DFT results

Q: What does r2SCAN+rVV10 give for La4AuI5 (C2/m)?
A: The mass per unit volume is 6.02 g/cc, the energy relative to competing phases is 13 meV/atom, the E_coh is 4.22 eV atom⁻¹ and the density of states at the Fermi energy is 0.45 per eV per atom.